Calculated properties

the gas-phase reaction between Al(C₂H₅)₃ and atomic Cl yielding Al(C₂H₄)(C₂H₅)₂ and HCl by abstraction was studied in ωB97X-D3(BJ), where its Hirshfeld partial charge on the Al atom of the first product equals 0.48 e, its new Cl–H bond length in the second product equals 1.28 Å, its BO_Mayer(Cl–H) of the new bond in product 2 equals 0.99 and its charge on the chlorine centre in the second product by Hirshfeld partitioning equals -0.13 e.